SrCa₂TeO₆ (R3̄, no. 148)
functional: MACE-MPA-0+D3(BJ) (machine-learned potential)
polycrystalline shear modulus in the Voigt-Reuss-Hill approximation: 56.17 GPa
Young's modulus E in the Hill approximation: 143.2 GPa
elastic constant C11: 200.3 GPa
elastic constant C12: 81.42 GPa
elastic constant C13: 55.60 GPa
elastic constant C33: 174.6 GPa